Simulation summary

monoclinic RbFeTi<sub>3</sub>O<sub>8</sub> (space group Cm, #8), neutral Ti vacancy
functional: r2SCAN+U
net moment change per monovacancy (ΔM<sub>vac</sub>): 2 μB

orthorhombic Hf<sub>4</sub>SiC<sub>2</sub> (space group Cmcm, #63), (130) surface
functional: the study of adsorption in HSE06 (starting from r2SCAN's structures)
E<sub>ads</sub> of CO (HSE06): -2.045 eV

tetragonal CdIn<sub>2</sub>GeAs<sub>4</sub> (space group I-42m, #121)
functional: r2SCAN+rVV10
elastic shear modulus: 30 GPa
elastic modulus: 77 GPa

tetragonal WMoSi<sub>4</sub> (space group P4/mmm, #123)
functional: r²SCAN
formation energy: -0.4 eV atom⁻¹